{"compound": "ordered K0.5Na0.5BaMgGaSe4", "space_group": "P-4", "method": "r2SCAN meta-GGA", "electronic permittivity": 4.97, "lowest optical vibration at Γ [cm⁻¹]": -17, "highest vibration at Γ, with the longitudinal shift [cm⁻¹]": 337}
{"compound": "ordered ScTa0.1Nb0.9O4", "space_group": "C2", "method": "r2SCAN meta-GGA", "electronic permittivity": 5.16, "lowest optical vibration at Γ [cm⁻¹]": 87, "highest vibration at Γ, with the longitudinal shift [cm⁻¹]": 835, "mean frequency of the polar vibrations [cm⁻¹]": 114}
{"compound": "Li5Sc4WIr4AuSn5", "space_group": "I-4", "method": "r²SCANh", "electronic permittivity": 16.24, "lowest optical vibration at Γ [cm⁻¹]": 82, "highest vibration at Γ, with the longitudinal shift [cm⁻¹]": 406}
{"compound": "YTiSbO6", "space_group": "P312", "method": "r2SCAN meta-GGA", "electronic permittivity": 4.29, "lowest optical vibration at Γ [cm⁻¹]": 112, "highest vibration at Γ, with the longitudinal shift [cm⁻¹]": 731, "lowest polar vibration [cm⁻¹]": 112, "static birefringence": 0.45}